{"formula": "YScO3", "sg": "P2/m", "xc": "DFT (PBE)", "shortest O–neighbor distance in the first coordination shell [Å]": 2.030, "longest center-to-vertex distance in the O coordination polyhedron [Å]": 2.882}
{"formula": "SiGe3O8", "sg": "C2", "xc": "DFT (PBEsol)", "shortest O–neighbor distance in the first coordination shell [Å]": 1.629, "longest center-to-vertex distance in the O coordination polyhedron [Å]": 1.758}
{"formula": "WO3", "sg": "P4/nmm", "xc": "DFT (PBE)", "remark": "doubtful", "shortest O–neighbor distance in the first coordination shell [Å]": 1.769}
{"formula": "AlGa2InO6", "sg": "Cm", "xc": "DFT (PBE)", "shortest O–neighbor distance in the first coordination shell [Å]": 1.839, "longest center-to-vertex distance in the O coordination polyhedron [Å]": 2.204}
{"formula": "W2O3Se3", "sg": "Cmm2", "xc": "PBE+D3(BJ)", "remark": "doubtful", "shortest O–neighbor distance in the first coordination shell [Å]": 1.711}
{"formula": "Zn4Cd3MgO8", "sg": "Pm", "xc": "DFT (PBEsol)", "shortest O–neighbor distance in the first coordination shell [Å]": 1.945, "longest center-to-vertex distance in the O coordination polyhedron [Å]": 2.216}
{"formula": "Mo2LiNaO4", "sg": "C2/m", "xc": "DFT (PBEsol)", "shortest O–neighbor distance in the first coordination shell [Å]": 2.043, "longest center-to-vertex distance in the O coordination polyhedron [Å]": 2.398}
{"formula": "Hf2TiVO8", "sg": "P2/m", "xc": "DFT (PBE)", "shortest O–neighbor distance in the first coordination shell [Å]": 1.908, "longest center-to-vertex distance in the O coordination polyhedron [Å]": 2.118}